DFT results

Q: What does r2SCAN+U give for SrPu(PO4)2 [C2/m]?
A: The shortest P–O bond length is 1.50 Å, the shortest Pu–O bond length is 2.21 Å and the shortest Sr–O bond length is 2.54 Å.

Q: What does r²SCAN give for HoMg2 [P63/mmc]?
A: The optical dielectric constant (real part, 633 nm) is -3.6 and the imaginary part of the dielectric function at 633 nm is 9.3.

Task: estimate the r2SCAN+rVV10 result for SrLa2MgN [P4/mmm, no. 123].
Answer: principal EFG component V_zz at the N site 2.45 ×10²¹ V/m², EFG asymmetry parameter η at the N site 0.00, abs(C_Q) for N 1.21 MHz and highest nuclear quadrupole resonance frequency of nitrogen 0.907 MHz

Task: estimate the r²SCAN result for RbNpGeO5 [C2/c, no. 15].
Answer: size of the spin moment per neptunium atom with spin-orbit interaction included 1.67 Bohr magnetons

Task: estimate the r²SCAN result for Nb2RuSi2 [P4/mbm, no. 127].
Answer: optical dielectric constant (real part, 633 nm) 15 and imaginary part of the dielectric function at 633 nm 26

Task: estimate the r²SCAN result for Hf4CuGa [P4/mcc, no. 124].
Answer: total DOS at the Fermi energy calculated with SOC 1.04 per eV per atom

Q: What does r²SCAN give for Nb3Pd2 [I4/mmm, no. 139]?
A: The principal EFG component V_zz at the Pd site is -1.11 ×10²¹ V/m², the EFG asymmetry parameter η at the Pd site is 0.00, the abs(C_Q) for Pd is 17.6 MHz and the highest nuclear quadrupole resonance frequency of palladium is 5.29 MHz.

Task: estimate the r2SCAN+rVV10 result for Cs2TlScI6 [R-3, no. 148].
Answer: V/N 45.3 Å³ per atom

Task: estimate the r²SCAN result for Zr2GeAs3 [P-4m2].
Answer: plasma frequency ω_p 3.86 eV, Fermi velocity v_F (rms) 6.03 ×10⁵ m/s, ρ·λ 22.2 ×10⁻¹⁶ Ω m², lowest free-carrier plasma energy 1.76 eV, largest principal plasma frequency 4.57 eV and product of bulk resistivity and mean free path (ρ_0λ) along the optimal axis 16.2 ×10⁻¹⁶ Ω m²

Q: What does r²SCAN give for BaRh3B2 [P6/mmm, no. 191]?
A: The CIELAB lightness is 74, the colour parameter a* is 2, the CIE b* is 7 and the chroma in the CIE L*a*b* colour space is 8.

Task: estimate the r²SCAN result for Y3NbRu4 [P4/mmm, no. 123].
Answer: resistivity–mean free path product along the worst axis 21.9 ×10⁻¹⁶ Ω m²

Task: estimate the r²SCAN result for ZrNb2Ru [Immm].
Answer: shortest Zr–Ru bond length 2.78 Å and distance between nearest niobium atoms 2.79 Å